InGaPSb [Pmm2], -1.6% biaxial strain in the (001) plane by PBE → longest distance from Sb to its first shell of neighbours 2.792 Å, strain normal to the (001) plane 1.459 %
Ga2AsSb [Pmm2] by PBE → longest distance from Sb to its first shell of neighbours 2.690 Å
Ga2Al2SbAs3 [Amm2], +1.5% uniaxial strain along [010] by PBEsol → longest distance from Sb to its first shell of neighbours 2.604 Å, mean transverse strain -0.377 %
Ga6AlSb7 [Imm2], +1% biaxial strain in the (001) plane by r2SCAN → longest distance from Sb to its first shell of neighbours 2.685 Å, strain normal to the (001) plane -0.878 %
BaZrSb6 [C2/m], +2.4% biaxial strain in the (001) plane by PBE → longest distance from Sb to its first shell of neighbours 3.072 Å, strain normal to the (001) plane -2.632 %
costibite CoSbS [Pmn2_1] by PBEsol → longest distance from Sb to its first shell of neighbours 2.549 Å
InGa4AlSb6 [Cm], -1.5% biaxial strain in the (001) plane by r2SCAN → longest distance from Sb to its first shell of neighbours 2.795 Å, strain normal to the (001) plane 1.126 %
Sn5SbAs6 [Cm], +0.5% biaxial strain in the (100) plane by PBE → longest distance from Sb to its first shell of neighbours 2.794 Å, strain normal to the (100) plane -0.486 %
InGaAsSb [Pmm2], -1.6% biaxial strain in the (100) plane by PBEsol → longest distance from Sb to its first shell of neighbours 2.761 Å, strain normal to the (100) plane 1.178 %
K2CuSb [Cmcm] by r2SCAN → longest distance from Sb to its first shell of neighbours 2.501 Å
In4SbBi3 [Amm2] by PBEsol → longest distance from Sb to its first shell of neighbours 3.045 Å
ZrSb2 [Fddd], -2.25% biaxial strain in the (100) plane by PBE → longest distance from Sb to its first shell of neighbours 3.265 Å, strain normal to the (100) plane 2.023 %
LiSbSe2 [Cm], +1.5% biaxial strain in the (001) plane by LDA → longest distance from Sb to its first shell of neighbours 3.079 Å, strain normal to the (001) plane -0.797 %
Bi3SbTe6 [Pm], +4.5% biaxial strain in the (001) plane by PBE+D3(BJ) → longest distance from Sb to its first shell of neighbours 3.266 Å, strain normal to the (001) plane -5.101 %
Sb2WO6 [Aea2], -2% biaxial strain in the (010) plane by PBEsol → longest distance from Sb to its first shell of neighbours 2.358 Å, strain normal to the (010) plane 3.035 %
Al4PAs2Sb [Pmm2] by PBEsol → longest distance from Sb to its first shell of neighbours 2.642 Å